DFT results

With r2SCAN+rVV10, we obtain for MoO2Cl2 adsorbed on a full inhibitor layer of ethanol (bound by EtOH → C2H5O* + ½ H2; 4.7 per nm²) on clean Cu(111) (1.48 nm² cell) (remark: the inhibitors move aside, over an unknown barrier) a shortest distance from the molecule's O to the surface's Cu of 2.01 Å, a shortest distance from the molecule's Mo to an inhibitor's O of 2.00 Å, a height of the precursor's Mo above the undisturbed layer's top heavy atom of -0.6 Å and a net Bader charge of the adsorbed molecule of -0.79 e.